Simulation summary

Rh2Zn3 in I4/mmm was studied in r2SCAN, where its magnetization M equals 0.00 μ_B/atom.
Within r2SCAN, Zn4In2O7 in P6_3/mmc is found to have a magnetization M of 0.00 μ_B/atom.
Within HSEsol, olivine-type Mn2SiS4 in Pnma is found to have a magnetization M of 0.00 μ_B/atom.
NaInP2Se6 in Fdd2 was studied in r2SCAN, where its magnetization M equals 0.00 μ_B/atom.
Dy2GeO5 in C2/c was studied in r²SCAN+rVV10 (remark: 4f moments left out), where its magnetization M equals 0.00 μ_B/atom.
Ca2GdO3 in P-3m1 was studied in r²SCAN+rVV10, where its magnetization M equals 0.00 μ_B/atom.
Within PBEsol, L12 Ni3Ge is found to have a magnetization M of 0.00 μ_B/atom.
Within r²SCAN+rVV10, K3BiAs6Se12 in P-3 is found to have a magnetization M of 0.00 μ_B/atom.
BaGe2O5 in Cmce was studied in r2SCAN, where its magnetization M equals 0.00 μ_B/atom.
Within rev-vdW-DF2, Ba2ZnN2 in I4/mmm is found to have a magnetization M of 0.00 μ_B/atom.
Within r2SCAN, MgBe2N2 in P-3m1 is found to have a magnetization M of 0.00 μ_B/atom.
Within r2SCAN, DyMn2O6 in P-31m (remark: 4f moments left out) is found to have a magnetization M of 0.56 μ_B/atom.
Within r²SCAN+U, CuFeGa4O8 in I-4m2 (remark: the magnetic order is undecided) is found to have a magnetization M of 0.36 μ_B/atom.
Within r2SCAN, CsInS2 in C2/c is found to have a magnetization M of 0.00 μ_B/atom.
Within r²SCAN+U, Pr2NiTiO6 in P2_1/c (remark: 4f moments left out) is found to have a magnetization M of 0.00 μ_B/atom.
Within r2SCAN, Na3Pt7B2 in R-3m is found to have a magnetization M of 0.00 μ_B/atom.